Computed values

- BeCuAuSiSe4 [I-4, no. 82]: r2SCAN formation energy from the elements -0.36 eV per atom
- Zr4MoAl3 [I4/mmm, no. 139]: LDA (remark: doubtful: it includes the strain energy of another functional's geometry) formation energy from the elements -0.34 eV per atom
- SrLaAg2Sn2 [P-3m1, no. 164]: HSE06 formation energy from the elements -0.63 eV per atom
- Rb2Na2ThO4 [C2/m]: mBEEF (remark: doubtful: it includes the strain energy of another functional's geometry) formation energy from the elements -2.33 eV per atom
- Li2ZnSiTe4 [I-42m, no. 121]: HSE06 formation energy from the elements -0.63 eV per atom
- Sn2Mg2S3Se [Pmm2, no. 25]: HSE06 formation energy from the elements -0.74 eV per atom
- TiVMoCo [F-43m, no. 216]: HSE06 (remark: doubtful: it includes the strain energy of another functional's geometry) formation energy from the elements -0.08 eV per atom
- GaGe5 [P-3m1, no. 164]: HSE06 (remark: doubtful: it includes the strain energy of another functional's geometry) formation energy from the elements 0.41 eV per atom
- SnZrSe3Te [P3m1, no. 156]: HSE06 (remark: doubtful: it includes the strain energy of another functional's geometry) formation energy from the elements -0.84 eV per atom
- Ag8Al [I4/mmm, no. 139]: HSE06 formation energy from the elements -0.03 eV per atom
- BiSbSeTe2 [P2/m, no. 10]: rVV10 formation energy from the elements -0.24 eV per atom
- Sr2CrNbO6 [C2/m]: r2SCAN (remark: not the ground state) formation energy from the elements -3.09 eV per atom
- MgCd3SeS3 [R3m, no. 160]: WC formation energy from the elements -0.82 eV per atom
- NaLiAg2HfS4 [P-42m, no. 111]: PBEsol formation energy from the elements -0.97 eV per atom
- Cu2IrGa [P4/mmm, no. 123]: r2SCAN+SOC formation energy from the elements -0.20 eV per atom
- In2Al2GaN4As [Imm2, no. 44]: SevenNet-l3i5 (machine-learned potential) formation energy from the elements -0.41 eV per atom
- KSnSb [R3m]: mBEEF formation energy from the elements -0.40 eV per atom
- HfTi2S5Se [P3m1, no. 156]: optPBE-vdW formation energy from the elements -1.51 eV per atom
- P2Se3 [P21/m]: PET-OMAD-S (machine-learned potential) formation energy from the elements -0.03 eV per atom
- TiPd2Cu [I4/mmm]: PET-OMat-S (machine-learned potential) formation energy from the elements -0.52 eV per atom
- post-perovskite CaPtO3: LDA formation energy from the elements -1.98 eV per atom
- FeCu2Sn4 [I4/mmm, no. 139]: r2SCAN formation energy from the elements 0.36 eV per atom
- D03 Fe3Ga [Fm-3m, no. 225]: r2SCAN formation energy from the elements -0.06 eV per atom
- Be2Mg2Se3S [Cm, no. 8]: PBEsol formation energy from the elements -1.01 eV per atom